| Formula | Symmetry | System | Theory | Closest I-Al contact [angstrom] | Closest I-Sc contact [angstrom] | I–vacancy distance (vacancy on the nearest ideal Al site) [angstrom] |
|---|---|---|---|---|---|---|
| scandium trialuminide | No. 221 | diffusion of interstitial I, in its equilibrium configuration I kicks out a host Al and occupies its site, at the rate-limiting transition state for 3D diffusion, I coordinated by 6 Al and 2 Sc, host Al displaced off-lattice | r2SCAN | 2.56 | 2.82 | 1.52 |